Formula & System & Functional & Remark & gas-phase ΔEel part of the activation Gibbs energy at 25 °C [kJ/mol] & Implicit solvation contribution to the free energy barrier at 25 °C [kJ/mol] & ZPE contribution to ΔG‡ at 25 °C [kJ/mol] & Thermal enthalpy term ΔH‡_therm of the Gibbs energy of activation at 25 °C [kJ/mol] & Entropic contribution (−TΔS‡) to the Gibbs free energy of activation at 25 °C [kJ/mol] \\
\hline
Si-N bond-breaking step in wet etching of SiCN (modeled by the Si(NH2)3-N(CH3)2 cluster) by liquid water & 3 additional explicit water molecules, pure water, associative mechanism & ωB97M-V/SMD//B3LYP-D4 & this method missed its lab check; ωB97M-V's Si-N barriers are far below those from measured etch rates & 37.4 & -37.7 & 8.0 & -1.0 & 45.8 \\